DFT results

- Cr3Te (chromium telluride) [Fm-3m, no. 225]: r²SCAN net magnetic moment μ 0.8 μ_B/atom